Computed values

| Compound | Case | Functional | Remark | log10 uptake rate on W(110) minus log10 uptake rate on Si₃N₄ at 150 °C | log10 uptake rate on W(110) minus log10 uptake rate on Si₃N₄ at 250 °C | log10 uptake rate on W(110) minus log10 uptake rate on Si₃N₄ at 350 °C |
|---|---|---|---|---|---|---|
| adsorbate-free W(110) against non-crystalline Si₃N₄ with 4.3 NH₂ and 4.3 NH per square nanometre | initial uptake of (tert-butylimido)tris(dimethylamido)tantalum after the inhibitor aniline (100 Pa; a full layer wherever it stays), precursor pressure of 10 Pa | transition-state theory on rev-vdW-DF2//r²SCAN+rVV10 (no better than guessing on published processes) | this method missed its lab check on sticking probabilities; first steps on ideal surfaces, not a film's selectivity; one patch of a glass that a learned potential made; the slab has a lower form; this approach missed its lab check on selectivity; uptake on W(110) is rough | -1.1 | -1.4 | -1.5 |